Simulation summary

Compound, System, Method, Remark, ΔE_seg of the lowest-energy segregation site vs. the most stable bulk Ru site (negative = favourable) [eV]
W at the (11-23)[1-100] symmetric tilt grain boundary in hcp Ru, 1.21 solute atoms per nm², DFT-r2SCAN, this method missed its lab check, -0.30